Task: estimate the r2SCAN meta-GGA result for ordered Hf0.25Ti0.75N (R-3m) (+2% strain applied along the [0001] axis).
Answer: lattice constant a 3.042 Å, c lattice constant 30.41 Å, density 7.729 g/cm^3, average nearest-neighbour interatomic distance 2.157 Å, smallest first-neighbour distance of titanium 2.141 Å and largest Ti–ligand distance in the first coordination shell 2.165 Å

Q: What does DFT (PBEsol) give for HfGe2TiO8 (C2/m)?
A: The formation energy from the elements is -2.6 eV/atom.

Task: estimate the r2SCAN meta-GGA result for a sheet of GaSe (+1.2% biaxial strain in its plane).
Answer: electron affinity 3.8 eV

Task: estimate the DFT (PBEsol) result for Pb2MgS2Se (P3m1).
Answer: reciprocal of the direction-averaged inverse hole effective mass 0.186 mₑ